Simulation summary

crystal & system & method & mean Bader charge of Sn [e] & mean Bader charge of Hf [e] & mean Bader charge of Zr [e] & mean Bader charge of O [e] \\
\hline
Hf0.5Zr0.5O2 (Pbcn, No. 60) with Sn substituting on 6.25% of the cation sites plus uncompensated vacancies on 1.56% of the O sublattice & stress-free, one quasi-random Hf15Zr15Sn2O63 cell & r²SCAN+rVV10 & 2.04 & 2.73 & 2.70 & -1.36 \\